DFT results

With G0W0 with spin-orbit coupling, we obtain for yttrium sesquiselenide (Y₂Se₃) in C2/c a theoretical band gap of 2.53 eV.

Calculations on Sr₄HfTi₂O₁₀ in Cmcm with DFT-HSE06 yield a theoretical band gap of 3.56 eV.

With HSEsol, we obtain for RbPb₂₆Se₂₆F in Fm3̄m a theoretical band gap of 0.79 eV.

Calculations on lanthanum sulfide chloride (LaSCl) in F4̄3m with DFT-HSE06 yield a theoretical band gap of 4.43 eV.